DFT results

HISS predicts that an O-site vacancy (V_{O}) in rhombohedral lanthanum aluminate [No. 167] (total magnetization (μB): 0 for q = +2, 1 for q = +1) (remark: this method missed its lab check) has a double donor level (+1/+2) above E_v of 4.16 eV and a double donor level (+1/+2) below E_c of 2.00 eV.
ωB97M-V//r2SCAN+rVV10 predicts that Ti(OiPr)4 adsorbed on a free monolayer of WS2 (undissociated, 0.72 molecules/nm²) (remark: not checked against measurements) has an adsorption energy, negative when adsorption is favourable of -1.22 eV.